Task: estimate the DFT-r2SCAN result for Sc4Rh3Ge (Pmmm, no. 47).
Answer: number of 4p electrons per germanium atom in filled states 3.2 and occupied Ge 4p band centre relative to E_F -3.24 eV

Task: estimate the DFT-r2SCAN result for CaY(BO3)2 (R-3, no. 148).
Answer: magnetisation μ_0M 0.095 T and electron spin polarisation at ε_F -100 %

Q: What does DFT-r2SCAN give for Rh4GaGe3 (R3)?
A: The ε_2 at 3 eV excluding the intraband (Drude) term is 14 and the ε_2 at 5 eV excluding the intraband (Drude) term is 11.

Task: estimate the r2SCAN+rVV10 result for Cs2TcI6 (Fm-3m, no. 225).
Answer: electron density-of-states effective mass 2.1 m0, effective conduction band density of states (300 K) 7.6e+19 per cm³, spacing of the two lowest conduction bands in the spin channel of the CBM 0.13 eV, hole mass 1.1 m0, effective hole mass for density of states calculations 2.9 m0 and valence band effective density of states N_v at room temperature 1.2e+20 per cm³